Simulation summary

Within rev-vdW-DF2, the reaction Ru(CH3C(O)CHC(CH2)O)(acac)(CO)2* → Ru(acac)(CO)2* + CH3C(O)CHC(CH2)O* on Ru(10-15) (acac: acetylacetonate) (remark: the barrier may be far too high, as the path may not begin at the reactant's lowest pose) is found to have a Ru-O separation at the saddle point for the dissociating bond of 2.20 Å, a magnitude of the imaginary vibrational wavenumber at the saddle point, slab kept rigid of 88 cm^-1, a net Bader charge of the adsorbate at the transition state of -1.73 e and a ΔZPE‡ (forward) of 0.01 eV.